Simulation summary

Within r2SCAN, AlIn3Au12 (space group #123) is found to have a DOS at EF with SOC of 0.33 per eV per atom. Fe3Pt4Ga (space group Pmmm) was studied in r2SCAN, where its shear modulus equals 73.4 GPa, its Young's modulus equals 197 GPa, its Poisson coefficient equals 0.34, its density equals 14.9 g/cm3, its incompressibility K equals 209 GPa and its universal elastic anisotropy index equals 0.44.